| Formula | Symmetry | Functional | VB1–VB2 splitting [eV] |
|---|---|---|---|
| Cd3Te2Se | Cc | r²SCAN+rVV10 | 0.00 |